homogeneous gas reaction SiHCl3 + GeH3 → SiHCl2 + GeH3Cl (abstraction route); ωB97M-V//ωB97X-D3(BJ) (remark: this method missed its lab check on activation energies); enthalpy of activation at 298 K (doublet pathway, from separated reactants): 96.9 kJ mol⁻¹
gas-phase ligand exchange Ti(CH3)2Cp2 + SiH2Cl2 → Ti(CH3)Cp2Cl + SiH2ClCH3; ωB97M-V//ωB97X-D3(BJ) (remark: not checked against measurements; part of the path wasn't followed, so the barrier may be higher); activation enthalpy at 298 K relative to the separated reactants on the singlet surface: 51.2 kJ mol⁻¹
gas-phase oxidative addition of SiH2Cl2 to Pt(CH3)2(CO)2 to form Pt(SiH2Cl)(CH3)2Cl(CO)2; r2SCAN-D4//ωB97X-D3(BJ) (remark: the same calculation in ωB97M-V missed its lab check on activation energies; part of the path wasn't followed, so the barrier may be higher); activation enthalpy at 298 K relative to the separated reactants on the singlet surface: 145.2 kJ mol⁻¹
gas-phase MoOF4 + (CH3)2NNH2 ⟶ MoO(CH3N(CH3)NH)F3 + HF; r2SCAN-D4//ωB97X-D3(BJ) (remark: the same calculation in ωB97M-V missed its lab check on activation energies; the saddle lies below the separated products); activation enthalpy at 298 K relative to the separated reactants on the singlet surface: -37.5 kJ mol⁻¹
gas-phase conversion of Hf(N(CH3)2)4 to Hf(N(CH3)2)3(SiCl3) by SiHCl3 with elimination of HN(CH3)2; PW6B95-D3(BJ)//ωB97X-D3(BJ) (remark: not checked against measurements); activation enthalpy at 298 K relative to the separated reactants on the singlet surface: 39.3 kJ mol⁻¹
gas-phase oxidative addition of SiH2Cl2 to CoH(PF3)3 to form CoH(SiH2Cl)Cl(PF3)3; ωB97M-V//ωB97X-D3(BJ) (remark: this method missed its lab check on activation energies); activation enthalpy at 298 K relative to the separated reactants on the singlet surface: -10.8 kJ mol⁻¹
gas-phase reaction HfCp2Cl2 + cyclo[CH2SiH2CH2SiH2] → Hf(CH2SiH2CH2SiH2(cyclo[CHCHCHCHCH]))CpCl2, second reactant: a molecular model of a carbosilane ring of two Si; surface modeled: a low-k organosilicate; r2SCAN-D4//ωB97X-D3(BJ) (remark: not checked against measurements; another of the model's groups binds in the highest saddle, which may lie too low); activation enthalpy at 298 K relative to the separated reactants on the singlet surface: 195.9 kJ mol⁻¹
the gas-phase protolysis GeCl4 + CH3CH2OH → GeCl3OCH2CH3 + HCl; CCSD(T)//ωB97X-D3(BJ) (remark: the same calculation in ωB97M-V missed its lab check on activation energies; its basis overbinds saddles with such heavy atoms, so the barrier is probably too low); activation enthalpy at 298 K relative to the separated reactants on the singlet surface: 64.4 kJ mol⁻¹
gas-phase formation of In(CH3S)F2 and HF from InF3 and CH3SH by protonolysis; PBE0-D3(BJ)//ωB97X-D3(BJ) (remark: the same calculation in ωB97M-V missed its lab check on activation energies; the saddle lies below the separated products); activation enthalpy at 298 K relative to the separated reactants on the singlet surface: -77.9 kJ mol⁻¹
gas-phase protolysis WH2Cp2 + CH3SH → WH2(CH3S)Cp + CpH; r2SCAN-D4//ωB97X-D3(BJ) (remark: the same calculation in ωB97M-V missed its lab check on activation energies; the saddle lies below the separated products; part of the path wasn't followed, so the barrier may be higher); activation enthalpy at 298 K relative to the separated reactants on the singlet surface: 105.7 kJ mol⁻¹
gas-phase formation of WOCl2F2 and HCl from WOCl3F and HF by protonolysis; PW6B95-D3(BJ)//ωB97X-D3(BJ) (remark: the same calculation in ωB97M-V missed its lab check on activation energies); activation enthalpy at 298 K relative to the separated reactants on the singlet surface: 23.0 kJ mol⁻¹
the gas-phase protolysis Rh(CH2CHCH2)(CO)2 + CH3C(O)OH → Rh(CH3C(O)O)(CO)2 + CH3CHCH2; PBE0-D3(BJ)//ωB97X-D3(BJ) (remark: the same calculation in ωB97M-V missed its lab check on activation energies; part of the path wasn't followed, so the barrier may be higher); activation enthalpy at 298 K relative to the separated reactants on the singlet surface: 54.1 kJ mol⁻¹